According to hybrid DFT (HSE06), triclinic Cd2Hg4Se3S3 (No. 1) (remark: doubtful: it includes the strain energy of another functional's geometry) has an energy of mixing from CdHg2Se3 and CdHg2S3 in the Cc structure of 7.003 meV/atom.